First-principles data

orthorhombic Pb2SiS4 (space group Ama2) by HSE → theoretical band gap 2.61 eV
tetragonal Mg5Sc3 intermetallic (space group I4/mmm) by GGA-PBEsol → energy of formation -0.03 eV per atom
tetragonal Nb3TaMo4 intermetallic (space group P4/mmm) by HISS → volume 16.4 Å³ per atom
triclinic In2AlGaSe6 (indium aluminum gallium selenide) (space group P1) by r²SCAN → lowest optical phonon at the zone centre (negative if imaginary) 43.46 cm⁻¹, mean electronic relative permittivity 6.531, long-wavelength refractive index (mean over directions) 2.555
orthorhombic RbCsSbF5 (space group Amm2) by GW (G0W0@r2SCAN) → theoretical band gap 7.78 eV
trigonal WTa2SiC4 (space group P3m1) by LDA → volume 12.5 Å³ per atom
o-HfO2 (space group Pca21), P = 2.5 GPa by r²SCAN → longest distance from Hf to its first shell of neighbours 2.214 Å, change in volume -1.054 %
monoclinic Sn6S3Te2Se (space group Cm) by HSE → volume 28.7 Å³ per atom